r²SCAN run on trigonal WMoCAl (P3m1, No. 156) finished: volume per atom = 13.1 Å³/atom